Computed values

the Pt(111)/w-Al₀.₆₇Sc₀.₃₃N(0001)/Pt(111) capacitor in short circuit (8 cation planes thick, ordered alloy with zigzag chains of the rarer cation, fcc Pt strained to fit the film, abrupt single-domain model, polarized from bottom to top, with one added N atom in the layer of cation plane 7 from the bottom, one per 55 Å², neutral cell) was studied in LDA on r²SCAN+rVV10 geometries (remark: not checked against measurements), where its formation energy of the inserted nitrogen atom relative to N₂ at 0 K, uncorrected equals 2.13 eV.
HNMe2 adsorbed on GaAs(100)-(2×2), ending in As-S pairs (intact molecule, surface coverage 0.78 nm^-2) was studied in r²SCAN+rVV10, where its adsorbate net charge from Bader analysis equals 0.17 e and its change in vacuum level on adsorption equals -0.61 eV.
Substitutional Cu on the In site at the In core of a Lomer dislocation in cubic InP (space group F4̄3m) (Burgers vector 1/2⟨110⟩, line along ⟨110⟩, glide plane (001), core structure: 5/7 ring, one defect per 16.7 Å of line) was studied in HSE06 on r²SCAN geometries (remark: not checked against measurements; includes the potential of a charged line, which depends on the cell; the crystal between the cell's cores is strongly sheared), where its (+1/0) transition level above the bulk valence band maximum for the defect at the dislocation core equals 0.76 eV.
The band of the bend of OH bonded to Mg and Si (one mode per cell) at the reacting site after the step O-SiMe3* + MgCp2 → O-Mg(C5H5)* + Si(C5H5)Me3 (earlier: SiMe3(NMe2) binds at O-H and loses NMe2 as HNMe2) on α-cristobalite SiO2(101) with 4.9 single silanols per nm² (1.6 nm² cell) was studied in DFT-PBEsol (remark: such values missed their lab check in r2SCAN+rVV10; the product may have lower forms), where its harmonic frequency equals 949 cm-1.